Simulation summary

compound; space group; system; method; result
CuO4Sr2; I4/mmm, #139; -; v2-sregTM; electronic density of states near the Fermi level (within about 0.2 eV) 0.460 states/eV per atom
hafnium digermanide; Cmcm, #63; +1% uniaxial strain along [001]; r2SCAN+SOC; electronic density of states near the Fermi level (within about 0.2 eV) 0.256 states/eV per atom
CuMgO2; Cmme, #67; +3% uniaxial strain along [010]; PBEsol; "electronic density of states near the Fermi level (within about 0.2 eV) 0.260 states/eV per atom; ΔE vs. the undeformed cell 5.114 meV/atom; uniaxial tensile stress (negative in compression) 5.503 GPa"
Ag2HgPbSe2Te2; Fmm2, #42; -; PBEsol; "electronic density of states near the Fermi level (within about 0.2 eV) 0.339 states/eV per atom; polycrystalline shear modulus in the Voigt-Reuss-Hill approximation 10.32 GPa; VRH Young's modulus 28.85 GPa; ν_VRH 0.397; longitudinal sound speed in the polycrystalline material 2.946 km/s; speed of sound (shear waves, polycrystal) 1.216 km/s"